First-principles data

- gas-phase dissociation GaMe(OAc)⁻ → GaMe + OAc⁻: ωB97M-V//ωB97X-D3(BJ) (remark: not checked against measurements) dissociation energy (T = 0 K) 1.39 eV
- OsCl + O⁺ dissociation channel of isolated OsOCl⁺: ωB97M-V//ωB97X-D3(BJ) (remark: not checked against measurements; a ground state's spin is unsure) dissociation energy (T = 0 K) 10.21 eV
- the gas-phase dissociation GeMe3I⁺ → GeMe2I⁺ + CH3: ωB97M-V//ωB97X-D3(BJ) (remark: not checked against measurements) dissociation energy (T = 0 K) 1.49 eV
- dissociation of gas-phase CI$_{2}$⁺ into CI⁺ and I: ωB97M-V//ωB97X-D3(BJ) (remark: not checked against measurements) dissociation energy (T = 0 K) 2.36 eV